Simulation summary

| Crystal | Symmetry | System | Method | Remark | Result |
|---|---|---|---|---|---|
| amorphous In-Ga-Zn oxide (In:Ga:Zn = 1:3:6) | - | Zn atom (with a share of the trapped electrons; neighbours O at 2.02, 2.05 and 2.12 Å; nearest metal Ga at 2.34 Å; 1.62 Å from the defect) at an O vacancy (charge 0; the missing O was bonded to 1 Ga and 2 Zn; nearest metals Ga at 1.5 Å, Zn at 1.6 Å, Zn at 2.6 Å, Ga at 2.9 Å and Zn at 3.7 Å) | LAK ΔSCF on r2SCAN geometries | not checked against measurements; a learned potential made the glass; includes a lasting rearrangement of the glass | Zn 2p chemical shift in binding energy, referenced to the average of all Zn sites in the defect-free film 0.02 eV |
| Mg-substituted wurtzite AlN, 18.8% on cation sites, with 6.25% of N sites vacant to compensate | - | zero stress, one Al39Mg9N45 special quasirandom structure (SQS) | DFT (r2SCAN) | not checked against measurements | a lattice parameter 3.180 Å; unit-cell parameter c 5.008 Å |
| bare Cu(111) | - | reaction RuO4 → RuO3* + O* at a full inhibitor layer of butanethiol (bound by BuSH → C4H9S* + ½ H2; 6.1 per nm²), 1.48 nm² cell, gas at 10 Pa | transition-state theory on optB88-vdW//r2SCAN+rVV10 | not checked against measurements; from a constrained structure, not a true saddle; includes a rearrangement of the surface; the adsorbed precursor is ionized, so this holds only at about one per cell; the inhibitors move aside, over an unknown barrier; the top may be a constrained point on the way into the layer; with estimated vibrations | Arrhenius activation energy at 250 °C, relative to the adsorbed state 1.46 eV; base-10 logarithm of the unimolecular rate constant from the adsorbed state in s⁻¹ at 250 °C -1.5 |
| an O vacancy in a stack of amorphous Al2O3 between Mo(110) electrodes | - | 3.3 Å from the electrode's outer plane at interface 2, in the amorphous Al2O3, at a site bonded to 3 Al, 8.9×10¹³ per cm² | LAK | one site in one model; unstable Bader basins | number of electrons the electrode gains from the defect, from Bader analysis 0.99 |
| NH3-mediated Al–O bond hydrolysis in Al(OH)2(H2O)–OAl(OH)2(H2O) (Al2O3 cluster model) in water | - | with 3 extra water molecules treated explicitly, 1 mol L⁻¹ etchant, via hydrolysis | ωB97M-V/SMD//B3LYP-D4 | this method missed its lab check; the change with temperature is unreliable; the metal has fewer neighbors than in many solids, so may react far more easily than its film; the metal may hold too few waters; ωB97M-V's barriers on metals are below measured ones; forms with a further bridge, which can be much lower, were left out | activation free energy at 80 °C (largest rise from the reactants or any earlier minimum) 39.3 kJ/mol; common logarithm of the transition-state theory (TST) rate per bond per second in 1 molar etchant at 80 °C 7.1 |
| gas-phase dissociative ionization e⁻ + MoCpH2 → MoCpH + H⁺ + 2 e⁻ | - | - | B2GP-PLYP-D3(BJ)//ωB97X-D3(BJ) | not checked against measurements; a ground state's spin is unsure | thermochemical threshold at 0 K 16.22 eV |
| Ru(0001) with a quarter monolayer of atomic oxygen adsorbed at hcp hollows in a (2×2) arrangement | - | C atom (bonded to 3 H and C) of intact adsorbed butanal, coverage = 0.99/nm2 | r2SCAN+rVV10 | - | d_C-H 1.09 Å; d_C-C 1.52 Å; height relative to the topmost heavy atom of the surface before adsorption 2.6 Å |
| HCHO* on W(110) | - | - | detailed balance with unit sticking on optB88-vdW//rev-vdW-DF2 | the same calculation in rev-vdW-DF2 missed its lab check on binding energies | common logarithm of the desorption rate coefficient k_des in s⁻¹ at 200 °C -7.6; common logarithm of the desorption rate coefficient k_des in s⁻¹ at 300 °C -3.3; common logarithm of the desorption rate coefficient k_des in s⁻¹ at 400 °C -0.3 |
| Pd2Be | I4/mmm | r2SCAN structure | hybrid DFT (HSE06) | - | ρ₀λ product along a (constant mean free path approximation) 8.96 ×10⁻¹⁶ Ω m²; (ρ₀λ)_c, constant mean free path 9.76 ×10⁻¹⁶ Ω m²; ρλ product (constant mean free path, from the direction-averaged conductivity) 9.21 ×10⁻¹⁶ Ω m² |
| the gas-phase oxygen transfer RuO4 + CO → RuO3 + CO2 | - | - | ωB97M-V//ωB97X-D3(BJ) | spin-contaminated | ratio of the Eckart tunneling-corrected to the uncorrected rate constant for the highest TS at 100 °C 1.6; ratio of the Eckart tunneling-corrected to the uncorrected rate constant for the highest TS at 200 °C 1.3; ratio of the Eckart tunneling-corrected to the uncorrected rate constant for the highest TS at 300 °C 1.2; ratio of the Eckart tunneling-corrected to the uncorrected rate constant for the highest TS at 400 °C 1.1 |
| the gas-phase dissociative electron attachment e⁻ + Mo(EtCp) → Mo + EtCp⁻ | - | - | r2SCAN-D4//ωB97X-D3(BJ) | not checked against measurements | thermochemical threshold at 0 K 0.42 eV |
| orthorhombic NiSi | Pnma | isostructural with MnP, with b the shortest axis and c the longest | DFT (r2SCAN) | - | Bader charge of Si (on the site beside 6 Ni and 2 Si) 0.56 e; Bader charge of Ni (on the site beside 6 Si and 4 Ni) -0.56 e |